With rev-vdW-DF2, we obtain for atomic H coadsorbed with 12.6 preadsorbed NH per nm² on Mo(321) (surface cell area 1.11 nm²) a nearest-neighbour H_ads–Mo_surf distance of 1.85 Å.